We ran r2SCAN+rVV10 on a gain peak (mostly the N-H stretch of NH bonded to Hf and N) in the infrared difference spectrum (after less before, reacting groups only, field normal to the surface, 20 cm-1 line width) of the step O-HfCl3* + Me2NNH2 → O-HfCl2(NHNMe2)* + HCl (earlier: HfCl4 binds at O-H and loses Cl as HCl) on OH-terminated α-cristobalite SiO2(101) with 4.9 single Si-OH groups per nm² (supercell cross-section 1.6 nm²) (remark: such values missed their lab check in r2SCAN+rVV10; the product may have lower forms) and found that its harm. freq. is 3491 cm⁻¹.